Simulation summary

Within DFT-PBEsol, perovskite CaTiO3 with 1 Mg for Ti and 1 O vacancy in 8 formula units (lowest arrangement found, stress-free, space group P1, pseudocubic axes a ≤ b ≤ c) (remark: not checked against measurements; includes local shifts around the defects) is found to have an avg. Ti polar shift ∥ a of 0.005 Å, a mean Ti polar displacement ⟨ub⟩ of 0.011 Å and a mean polar off-centring of titanium along the c axis of 0.045 Å.